Computed values

We ran HSE06 on the (100) surface of Al6P5Sb (space group C2) (17.7 Å film) and found that its specific surface energy is 0.96 J m-2.
We ran r2SCAN+D3(BJ) on BaAuO2(11-20) (space group P6_3/mmc) (4.2-Å-thick slab) and found that its specific surface energy is 0.50 J m-2.
When Sc3Se2S(001) (space group Immm) (5.7-Å-thick slab) is calculated with LDA (remark: doubtful: it includes the strain energy of another functional's geometry), the specific surface energy is 0.97 J m-2.
When RhCu3(100) (space group I4/mmm) (3.7-Å-thick slab) is calculated with PBEsol, the specific surface energy is 2.03 J m-2.